DFT results

Within DFT (PBEsol), PtCuWV (Pmmm) is found to have an atomic volume of 13.6 Å³/atom. Within r2SCAN meta-GGA, Ca2IrInN (P4/mmm) is found to have an atomic volume of 20.0 Å³/atom. Rh2CoTa (P4/mmm) was studied in MACE-MPA-0 (machine-learned potential), where its atomic volume equals 14.0 Å³/atom. NiRu2 (P-3m1) was studied in SevenNet-l3i5 (machine-learned potential), where its Voigt–Reuss–Hill shear modulus equals 89.20 GPa, its VRH-averaged elastic modulus E equals 234.9 GPa, its elastic stiffness c11 equals 346.5 GPa, its elastic stiffness c12 equals 163.3 GPa, its elastic stiffness c13 equals 116.3 GPa and its elastic stiffness c33 equals 441.1 GPa. ZnRhSr (P-6m2) was studied in r2SCAN meta-GGA, where its atomic volume equals 23.0 Å³/atom. CaPbSO6 (P312) was studied in HISS+SOC (remark: without LO-TO splitting), where its highest phonon wavenumber at q = 0 (without LO–TO splitting) equals 800 cm-1. Within r2SCAN meta-GGA, AlPbCsCl6 (P312) is found to have a mass density of 3.070 g/cm3, an average nearest-neighbor distance ⟨dNN⟩ of 2.533 Å, a cell length a of 6.979 Å, a c of 7.435 Å and a mean bond length between the Al site and its 6 nearest neighbours of 2.345 Å. NdTeF (Cmme) was studied in r2SCAN meta-GGA, where its net magnetization equals 0.00 μB per atom. Within HSE06 hybrid DFT, AlAu2Ti (P6_3/mmc) is found to have an atomic volume of 17.2 Å³/atom. Within DFT (PBEsol), AlRhZrSr (F-43m) is found to have an atomic volume of 19.1 Å³/atom. Zr2Au3In2 (R-3m) was studied in DFT (PBEsol), where its lowest optical-branch frequency at the BZ center (negative for an imaginary mode) equals 20.23 cm-1. ZnTe (F-43m) (+4.5% shear strain between [001] and [110]) was studied in PBEsol on HSE06 bands + spin-orbit coupling, where its electron mobility (directional average, 300 K) equals 1230 cm²/(V s) and its p-type carrier mobility at room temperature (orientational average) equals 244.0 cm²/(V s). Measurements on unstrained ZnTe (F-43m) find a hole mobility of 100 cm²/(V s) (298 K). Measurements on unstrained ZnTe (sphalerite, F-43m) find an electron mobility of 340 cm²/(V s) (298 K). Within r2SCAN meta-GGA, HfSn2SiO8 (Cmmm) is found to have a harmonic average of the effective mass of holes over crystal directions of 1.845 m0. Al8NiZr2 (P4/mmm) was studied in DFT (PBEsol), where its density of states within about 0.4 eV of the Fermi energy equals 0.391 states/eV per atom, its Voigt–Reuss–Hill shear modulus equals 68.44 GPa, its VRH-averaged elastic modulus E equals 170.8 GPa, its elastic stiffness c11 equals 213.6 GPa, its elastic stiffness c12 equals 49.42 GPa and its elastic stiffness c13 equals 74.38 GPa. Within LDA+U, AlCuI4 (I-4) is found to have a ⟨ε∞⟩ of 4.227, a n∞ (orientational average) of 2.056 and a birefringence Δn (ne − no) of 0.065. SnPtRuSc (I-4m2) was studied in OFR2, where its density of states within about 0.2 eV of the Fermi energy equals 0.265 states/eV per atom and its Fermi-surface average of vF equals 7.430 10⁵ m/s. AlGaCu2S2Se2 (C2) was studied in DFT (PBEsol), where its atomic volume equals 19.7 Å³/atom. Al3As2Sb (Imm2) (+1.5% biaxial strain parallel to (010)) was studied in M08-HX, where its theoretical bandgap energy equals 3.66 eV. V3P (Pm-3n) was studied in AM05, where its atomic volume equals 11.9 Å³/atom. Within DFT-LDA, Cs4TlCl5 (I4) is found to have an atomic volume of 36.9 Å³/atom. Within vdW-DF2, Ba2ZnSi (Amm2) is found to have a density of states within about 0.2 eV of the Fermi energy of 0.744 states/eV per atom and a Fermi-surface average of vF of 1.746 10⁵ m/s. Within vdW-DF2, Cu4Mo (I4/m) (fixed MoNi4 cell) is found to have a density of states within about 0.2 eV of the Fermi energy of 0.963 states/eV per atom. InMgZr2 (I4/mmm) was studied in HSE06 hybrid DFT, where its density of states within about 0.2 eV of the Fermi energy equals 0.722 states/eV per atom and its Fermi-surface average of vF equals 4.667 10⁵ m/s. Within r2SCAN meta-GGA, Ru3Ta2Y (P4/mmm) is found to have a theoretical bandgap energy of 0.00 eV.